Simulation summary

Mg3GeO4 (C2/m) by PBE+U (remark: doubtful) -> hole mass (harmonic mean over directions) 1.899 m_e
orthorhombic InNiZnZr2 (Cmmm), P = 2.5 GPa by LDA -> density of states within about 0.2 eV of the Fermi level 0.584 states/eV per atom
Ag2AlSn (P-6m2) by PBE -> mean Fermi velocity 11.32 10⁵ m/s
cubic GaSn3 (Fm-3m), constrained to the GaPb3 lattice by PBE (remark: doubtful) -> density of states within about 0.2 eV of the Fermi level 0.717 states/eV per atom, mean Fermi velocity 8.597 10⁵ m/s
tetragonal Hf3O8Ti (P-4m2) by WC -> calculated band gap 2.31 eV
tetragonal bismuth iron oxide by PBEsol (remark: not the ground state) -> formation energy -1.24 eV/atom
tetragonal K3O8Ta (I-42m) by MACE-MPA-0 (machine-learned potential) -> volume 16.5 Å³/atom
orthorhombic Ge2O8SiSn (Cmm2) by rigid-ion Morse (force field) (remark: without LO-TO splitting) -> highest zone-center phonon 965 cm-1
trigonal S3SeSn2 (P3m1), biaxial ε_∥ = +0.5%, (0001) plane by PBE+D3(BJ) -> volume 23.5 Å³/atom
trigonal Cd3SeTe2 (P3m1) by PET-OMAD-S+D3(BJ) (machine-learned potential) -> formation energy -0.33 eV/atom
tetragonal Co3Fe2Pt2 (I4/mmm), biaxial ε_∥ = +1.5%, (100) plane by PBE -> volume 13.0 Å³/atom
trigonal ReS2Se2W (P3m1) by PBE (remark: doubtful: it includes the strain energy of another functional's geometry) -> formation energy -0.43 eV/atom